At the transition-state theory on rev-vdW-DF2//r²SCAN+rVV10 level, the reaction [C4H7O]* + Ru(tmm)(CO)3 → [C4H7O]Ru(tmm)(CO)2* + CO (Ru(tmm)(CO)3 = tricarbonyl(trimethylenemethane)ruthenium) at a full inhibitor layer of butanal (bound by butanal → C4H7O* + ½ H2; 5.6 per nm²) on clean TiN(100) (lateral cell area 1.78 nm², under 10 Pa of gas) (remark: not checked against measurements; an unconfirmed saddle; its electronic state is in doubt; the separated products may be too high; with estimated vibrations) shows a log10 of the site-normalised net rate (s⁻¹) at 150 °C, parallel reactions not considered of -35.2, a log10 of the site-normalised net rate (s⁻¹) at 250 °C, parallel reactions not considered of -29.0 and a log10 of the site-normalised net rate (s⁻¹) at 350 °C, parallel reactions not considered of -24.7. At the transition-state theory on optB88-vdW//r²SCAN+rVV10 level, the reaction [C6H5N]H* + Mo(NMe2)4 → [C6H5N]Mo(NMe2)3* + HNMe2 (Mo(NMe2)4 = tetrakis(dimethylamido)molybdenum) at a full inhibitor layer of aniline (bound by aniline → C6H6N* + ½ H2; 2.0 per nm²) on W(110) (clean surface) (lateral cell area 1.48 nm², under 10 Pa of gas) (remark: not checked against measurements; with estimated vibrations) shows a log10 of the site-normalised net rate (s⁻¹) at 150 °C, parallel reactions not considered of -6.4, a log10 of the site-normalised net rate (s⁻¹) at 250 °C, parallel reactions not considered of -6.4 and a log10 of the site-normalised net rate (s⁻¹) at 350 °C, parallel reactions not considered of -6.3. At the transition-state theory on optB88-vdW//r²SCAN+rVV10 level, the reaction SiH3(NiPr2) → C6H16NSi* + H* (by C-H scission; SiH3(NiPr2) = (diisopropylamino)silane) at a full inhibitor layer of butanethiol (bound by BuSH → C4H9S* + ½ H2; 6.1 per nm²), less one molecule per cell, on bare Cu(111) (1.48 nm² cell, gas at 10 Pa) (remark: not checked against measurements; a by-product's leaving isn't counted; assumes that the H is carried off; other bonds change too; with estimated vibrations) shows a log10 of the site-normalised net rate (s⁻¹) at 150 °C, parallel reactions not considered of -27.5, a log10 of the site-normalised net rate (s⁻¹) at 250 °C, parallel reactions not considered of -22.5 and a log10 of the site-normalised net rate (s⁻¹) at 350 °C, parallel reactions not considered of -19.1. According to transition-state theory on ωB97M-V//r²SCAN+rVV10, the reaction [CHO2]* + MoO2Cl2 → Cl* + [CHO2]MoO2Cl at a full inhibitor layer of HCOOH (bound by HCOOH + OH* → CHO2* + H2O; 4.1 per nm²) on a-SiO₂ slab with 4.1 surface OH per nm² (lateral cell area 1.45 nm², under 10 Pa of gas) (remark: not checked against measurements; an unconfirmed saddle; one patch of a glass that a learned potential made; the slab has a lower form; with estimated vibrations) has a log10 of the site-normalised net rate (s⁻¹) at 250 °C, parallel reactions not considered of -9.7, a log10 of the site-normalised net rate (s⁻¹) at 400 °C, parallel reactions not considered of -7.6 and a log10 of the site-normalised net rate (s⁻¹) at 550 °C, parallel reactions not considered of -6.2. According to transition-state theory on ωB97M-V//r²SCAN+rVV10, the reaction O-H* + MoO2Cl2 → O-MoO2Cl* + HCl at a full inhibitor layer of butylphosphonic acid (bound by BuPO3H2 + OH* → PC4H10O3* + H2O; 3.3 per nm²) on amorphous HfO2 with 6.7 OH per nm² (1.19 nm² cell, gas at 10 Pa) (remark: not checked against measurements; one patch of a glass that a learned potential made; with estimated vibrations) has a log10 of the site-normalised net rate (s⁻¹) at 250 °C, parallel reactions not considered of -1.1, a log10 of the site-normalised net rate (s⁻¹) at 400 °C, parallel reactions not considered of -1.0 and a log10 of the site-normalised net rate (s⁻¹) at 550 °C, parallel reactions not considered of -0.9. According to transition-state theory on rev-vdW-DF2//r²SCAN+rVV10, the reaction [C2H3O2]* + Hf(MeCp)2Me(OMe) → Me* + [C2H3O2]Hf(MeCp)2(OMe) (Hf(MeCp)2Me(OMe) = methoxo(methyl)bis(methylcyclopentadienyl)hafnium) at a full inhibitor layer of acetic acid (bound by AcOH + NH2* → C2H3O2* + NH3; 4.3 per nm²) on amorphous Si₃N₄, surface groups: 4.3 NH₂/nm² + 4.3 NH/nm² (lateral cell area 1.16 nm², under 10 Pa of gas) (remark: not checked against measurements; an unconfirmed saddle; its edge-sharing tetrahedra may be unusually reactive; one patch of a glass that a learned potential made; the separated products may be too high; the slab has a lower form; with estimated vibrations) has a log10 of the site-normalised net rate (s⁻¹) at 150 °C, parallel reactions not considered of -32.0, a log10 of the site-normalised net rate (s⁻¹) at 250 °C, parallel reactions not considered of -26.8 and a log10 of the site-normalised net rate (s⁻¹) at 350 °C, parallel reactions not considered of -23.3. According to transition-state theory on rev-vdW-DF2//r²SCAN+rVV10, the reaction Ru(tmm)(CO)3 → Ru(tmm)(CO)2* + CO* (and then CO leaves to the gas; Ru(tmm)(CO)3 = tricarbonyl(trimethylenemethane)ruthenium) on disordered RuO2 layer on Ru(0001), with 3.8 OH per nm² (a model of ruthenium's native oxide) (1.57 nm² cell, gas at 10 Pa) (remark: this method missed its lab check on sticking probabilities; an upper limit; includes a change of the surface's moments; its electronic state is in doubt; one patch of a glass that a learned potential made; the adsorbed molecule has a nearly broken bond) has a log10 of the site-normalised net rate (s⁻¹) at 150 °C, parallel reactions not considered of -8.7, a log10 of the site-normalised net rate (s⁻¹) at 250 °C, parallel reactions not considered of -7.2, a log10 of the site-normalised net rate (s⁻¹) at 350 °C, parallel reactions not considered of -6.2 and a log10 of the site-normalised net rate (s⁻¹) at 450 °C, parallel reactions not considered of -5.5. At the transition-state theory on optB88-vdW//r²SCAN+rVV10 level, the reaction BuSH → SBu* + H* (by S-H scission; BuSH = butanethiol) on Ge(100)-(2×1), with one H on each dimer atom (1.28 nm² cell, gas at 10 Pa) (remark: r2SCAN+rVV10 missed its lab check on sticking probabilities; the product can fall back, so it assumes a further step that takes 1 s) shows a log10 of the site-normalised net rate (s⁻¹) at 150 °C, parallel reactions not considered of -8.8, a log10 of the site-normalised net rate (s⁻¹) at 250 °C, parallel reactions not considered of -8.9, a log10 of the site-normalised net rate (s⁻¹) at 350 °C, parallel reactions not considered of -9.6 and a log10 of the site-normalised net rate (s⁻¹) at 450 °C, parallel reactions not considered of -10.2. According to transition-state theory on HSE06-D3(BJ)//r²SCAN+rVV10, the reaction O-H* + MoOF4 → O-MoOF3* + HF at a full inhibitor layer of bis(dimethylamino)dimethylsilane (bound by SiMe2(NMe2)2 + H* → SiC4H12N* + C2H7N; 1.8 per nm²), less one molecule per cell, on a-Al₂O₃ slab with 7.2 surface OH per nm² (lateral cell area 1.11 nm², under 10 Pa of gas) (remark: not checked against measurements; its electronic state is in doubt; one patch of a glass that a learned potential made; the slab has a lower form; with estimated vibrations) has a log10 of the site-normalised net rate (s⁻¹) at 250 °C, parallel reactions not considered of 4.2, a log10 of the site-normalised net rate (s⁻¹) at 400 °C, parallel reactions not considered of 4.2 and a log10 of the site-normalised net rate (s⁻¹) at 550 °C, parallel reactions not considered of 4.0. According to transition-state theory on r²SCAN+rVV10, the reaction MoO2Cl2 → MoOCl* + O* + Cl* (in which further bonds part too, opening one of the surface's Si-Si bonds, with one of its O inserted into a bond of the surface) on Si(100)-(2×1) with Cl-Si-Si-Cl surface dimers (one Cl per dimer atom) (lateral cell area 1.18 nm², under 10 Pa of gas) (remark: this method missed its lab check on sticking probabilities; a lower path may exist; a structure isn't fully relaxed; its electronic state is in doubt; other bonds change too; the product can fall back, so it assumes a further step that takes 1 s; the saddle may be that of another motion; with estimated vibrations) has a log10 of the site-normalised net rate (s⁻¹) at 150 °C, parallel reactions not considered of -25.7, a log10 of the site-normalised net rate (s⁻¹) at 250 °C, parallel reactions not considered of -23.5, a log10 of the site-normalised net rate (s⁻¹) at 350 °C, parallel reactions not considered of -22.0 and a log10 of the site-normalised net rate (s⁻¹) at 450 °C, parallel reactions not considered of -20.8. At the transition-state theory on HSE06-D3(BJ)//r²SCAN+rVV10 level, the reaction [C2H3O2]* + Hf(NMe2)4 → NMe2* + [C2H3O2]Hf(NMe2)3 (Hf(NMe2)4 = tetrakis(dimethylamido)hafnium) at a full inhibitor layer of acetic acid (bound by AcOH + OH* → C2H3O2* + H2O; 3.4 per nm²) on amorphous WO₃, OH coverage 4.1 nm⁻² (native WOx model) (lateral cell area 1.46 nm², under 10 Pa of gas) (remark: not checked against measurements; from a constrained structure, not a true saddle; its electronic state is in doubt; may be too low, as electrons probably enter the slab's coarsely sampled conduction band; one patch of a glass that a learned potential made; with estimated vibrations) shows a log10 of the site-normalised net rate (s⁻¹) at 150 °C, parallel reactions not considered of -13.7, a log10 of the site-normalised net rate (s⁻¹) at 250 °C, parallel reactions not considered of -12.2 and a log10 of the site-normalised net rate (s⁻¹) at 350 °C, parallel reactions not considered of -11.1. At the transition-state theory on rev-vdW-DF2//r²SCAN+rVV10 level, the reaction [C5H6O2]H* + HfCpCl3 → [C5H6O2]Hf(C5H5)Cl2* + HCl (HfCpCl3 = trichloro(cyclopentadienyl)hafnium) at a full inhibitor layer of acetylacetone (enol) (bound by Hacac → C5H7O2* + ½ H2; 2.5 per nm²) on Ru(0001) (clean surface) (lateral cell area 1.57 nm², under 10 Pa of gas) (remark: not checked against measurements; from a constrained structure, not a true saddle; the products lie above the transition state; with estimated vibrations) shows a log10 of the site-normalised net rate (s⁻¹) at 150 °C, parallel reactions not considered of -3.7, a log10 of the site-normalised net rate (s⁻¹) at 250 °C, parallel reactions not considered of -2.9 and a log10 of the site-normalised net rate (s⁻¹) at 350 °C, parallel reactions not considered of -2.3. At the transition-state theory on optB88-vdW//r²SCAN+rVV10 level, the reaction [C2H5S]* + Mo(CO)6 → [C2H5S]Mo(CO)5* + CO at a full inhibitor layer of ethanethiol (bound by EtSH → C2H5S* + ½ H2; 5.9 per nm²) on Mo(110) (clean surface) (lateral cell area 1.54 nm², under 10 Pa of gas) (remark: not checked against measurements; from a constrained structure, not a true saddle; the final products' energy is unknown; with estimated vibrations) shows a log10 of the site-normalised net rate (s⁻¹) at 150 °C, parallel reactions not considered of -46.0, a log10 of the site-normalised net rate (s⁻¹) at 250 °C, parallel reactions not considered of -37.9 and a log10 of the site-normalised net rate (s⁻¹) at 350 °C, parallel reactions not considered of -32.4. At the transition-state theory on HSE06-D3(BJ)//r²SCAN+rVV10 level, the reaction O-H* + MoCl5 → O-MoCl4* + HCl at a full inhibitor layer of butylphosphonic acid (bound by BuPO3H2 + OH* → PC4H10O3* + H2O; 4.5 per nm²), less one molecule per cell, on hydroxylated monoclinic ZrO2(-111), with 4.5 bridging OH per nm² (1.33 nm² cell, gas at 10 Pa) (remark: not checked against measurements; a surface atom is drawn up, over an unknown barrier; an unconfirmed saddle; other bonds change too; the reference layer relaxed to a lower form; the separated products may be too high; with estimated vibrations) shows a log10 of the site-normalised net rate (s⁻¹) at 250 °C, parallel reactions not considered of -6.9, a log10 of the site-normalised net rate (s⁻¹) at 400 °C, parallel reactions not considered of -5.5 and a log10 of the site-normalised net rate (s⁻¹) at 550 °C, parallel reactions not considered of -4.5. At the transition-state theory on r²SCAN+rVV10 level, the reaction O-H* + Hf(NO3)4 → O-Hf(NO3)3* + HNO3 on Cu2O(100) with 5.6 bridging OH per nm² (a model of copper's native oxide) (1.43 nm² cell, gas at 10 Pa) (remark: this method missed its lab check on sticking probabilities) shows a log10 of the site-normalised net rate (s⁻¹) at 150 °C, parallel reactions not considered of 4.1, a log10 of the site-normalised net rate (s⁻¹) at 250 °C, parallel reactions not considered of 4.0, a log10 of the site-normalised net rate (s⁻¹) at 350 °C, parallel reactions not considered of 4.0 and a log10 of the site-normalised net rate (s⁻¹) at 450 °C, parallel reactions not considered of 4.0. At the transition-state theory on ωB97M-V//r²SCAN+rVV10 level, the reaction O-H* + HfCp2Me2 → O-Hf(C5H5)Me2* + CpH (HfCp2Me2 = bis(cyclopentadienyl)dimethylhafnium) on a-Ta₂O₅ slab with 4.7 surface OH per nm² (lateral cell area 1.27 nm², under 10 Pa of gas) (remark: r2SCAN+rVV10 missed its lab check on sticking probabilities; one patch of a glass that a learned potential made; the slab has a lower form; with estimated vibrations) shows a log10 of the site-normalised net rate (s⁻¹) at 150 °C, parallel reactions not considered of -5.8, a log10 of the site-normalised net rate (s⁻¹) at 250 °C, parallel reactions not considered of -4.0, a log10 of the site-normalised net rate (s⁻¹) at 350 °C, parallel reactions not considered of -3.7 and a log10 of the site-normalised net rate (s⁻¹) at 450 °C, parallel reactions not considered of -3.5.